Li₄CoZnIn₂ (#160), -1.6% biaxial strain parallel to (101̄0) by WC → volume per atom 15.0 Å3/atom
Sr₂ZrSnO₆ (#127) by DFT-PBEsol → volume per atom 13.5 Å3/atom
ordered Ga₀.₅Al₀.₅Sb₀.₂₅As₀.₇₅ (#38), +0.75% [010] uniaxial strain by DFT-PBEsol → volume per atom 24.3 Å3/atom
NaTl3Li4S4 (P-43m) by PET-OMAD-S+D3(BJ) (machine-learned potential) → volume per atom 22.7 Å3/atom